First-principles data

Crystal	Functional	Remark	Highest optical phonon frequency at Γ [cm^-1]
WC-type WN	DFT (PBEsol)	without LO-TO splitting	486